When C10H16N2O2 (space group P-1) is calculated with GW (G₀W₀@PBEsol), the calculated smallest direct gap is 5.347 eV.
We ran rev-vdW-DF2 on germanium tetrabromide (GeBr4) (space group C2/c) and found that its calculated smallest direct gap is 2.629 eV.